First-principles data

compound  symmetry  system  functional  remark  result
SrAl4S7  C2/c  +2% uniaxial strain along [010], other dimensions held  PBEsol  -  min. optical phonon freq. at Γ (imag. as negative) 29.24 cm^-1; orientationally averaged electronic relative permittivity ε_r,∞ 4.594; static refractive index n(0) averaged over directions 2.143
ScSbSe  P4/nmm  ε_[001] = +3%, uniaxial  r2SCAN  -  min. optical phonon freq. at Γ (imag. as negative) 47.67 cm^-1
MgZn2Ga3  Cmmm  -  HSE06  -  min. optical phonon freq. at Γ (imag. as negative) 62.81 cm^-1
LaCuTe  P-6m2  -  HSE12  -  min. optical phonon freq. at Γ (imag. as negative) -62.85 cm^-1
ZrSe2  R3m  -  GFN1-xTB (tight binding)  doubtful: it relaxed to a cell whose proportions differ from the given one's by over 8%  min. optical phonon freq. at Γ (imag. as negative) 83.32 cm^-1
Sc5InGaN7  R3m  -  PBEsol  -  min. optical phonon freq. at Γ (imag. as negative) 74.58 cm^-1; orientationally averaged electronic relative permittivity ε_r,∞ 9.960; lattice thermal conductivity (κ_xx + κ_yy + κ_zz)/3 at 300 K 9.017 W/(m K); phonon thermal conductivity perpendicular to the c-axis at 300 K 10.62 W/(m K); isotropic average of the lattice thermal conductivity tensor at 300 K in the absence of isotopic disorder 9.039 W/(m K); static refractive index n(0) averaged over directions 3.156
stannite-type CuZn2GaS4  -  -  PBEsol  -  min. optical phonon freq. at Γ (imag. as negative) 86.17 cm^-1; lattice thermal conductivity (κ_xx + κ_yy + κ_zz)/3 at 300 K 19.45 W/(m K); phonon thermal conductivity perpendicular to the c-axis at 300 K 19.20 W/(m K); c-axis phonon thermal conductivity κ_ph at T = 300 K 19.97 W/(m K); isotropic average of the lattice thermal conductivity tensor at 300 K in the absence of isotopic disorder 20.00 W/(m K)
AgAuSn8  C222  (100)-plane biaxial strain: +1%  r2SCAN  -  min. optical phonon freq. at Γ (imag. as negative) 28.97 cm^-1
CaReF6  R-3  (11-20)-plane biaxial strain: -1%  PET-OMat-S (machine-learned potential)  -  min. optical phonon freq. at Γ (imag. as negative) 17.97 cm^-1
CuAg3  P-6m2  -  PBEsol  -  min. optical phonon freq. at Γ (imag. as negative) 54.90 cm^-1; phonon-limited in-plane resistivity ρ_ab at 300 K 3.146 micro-ohm cm; phonon-limited resistivity along the c axis at 300 K 3.215 micro-ohm cm; total EPC strength λ 0.211; 300 K electron mean free path 27.08 nm
LaZrNi2Ge2  P-3m1  -  r2SCAN  -  min. optical phonon freq. at Γ (imag. as negative) 31.78 cm^-1
AlBP2  P3m1  -  PBEsol  -  min. optical phonon freq. at Γ (imag. as negative) 73.76 cm^-1
Al6As5Sb  P-4m2  -  GFN1-xTB (tight binding)  -  min. optical phonon freq. at Γ (imag. as negative) -34.85 cm^-1
CsAgO2  C2/c  -  LDA  -  min. optical phonon freq. at Γ (imag. as negative) 53.76 cm^-1
ScAlTe3  P21/m  -  PET-OMAD-S+D3(BJ) (machine-learned potential)  -  min. optical phonon freq. at Γ (imag. as negative) 22.19 cm^-1
BaMgGaSn2  I-4m2  -  PBEsol  -  min. optical phonon freq. at Γ (imag. as negative) 42.09 cm^-1